DFT results

LDA predicts that In3Al2P2As3 in R3m (remark: doubtful: it includes the strain energy of another functional's geometry) has a formation energy of -0.30 eV atom⁻¹.

LDA predicts that Sc3Si in P6_3/mmc (remark: doubtful: it includes the strain energy of another functional's geometry) has a formation energy of -0.45 eV atom⁻¹.

SevenNet-l3i5 (machine-learned potential) gives RhMo2 in Fd-3m a formation energy of 0.20 eV atom⁻¹.

HSE06 predicts that MoWSi2C4 in P3m1 (remark: without LO-TO splitting) has a highest-frequency Γ mode without LO–TO splitting of 840 cm^-1.